First-principles data

formula & case & method & remark & nuclear quadrupole interaction constant C_Q(¹¹⁵In) [MHz] & EFG asymmetry parameter η \\
\hline
InGaZnO$_4$ (amorphous, low density, 5.24 g/cm³) & In atom (with a share of the trapped electrons; neighbours O at 2.13, 2.14 and 2.15 Å; nearest metal Ga at 2.64 Å; 2.62 Å from the defect) at interstitial H (charge -1; as a hydroxyl; nearest metals Zn at 2.5 Å, Ga at 2.5 Å, In at 2.6 Å, In at 2.7 Å and Zn at 3.0 Å) & LAK on r²SCAN geometries & such values missed their lab check, which had only other elements; a learned potential made the glass; metals trap two of the electrons, and in HSE06 such forms are almost never as stable as charge +1; includes a lasting rearrangement of the glass; the sign means little, as η is near 1 & -260 & 0.99 \\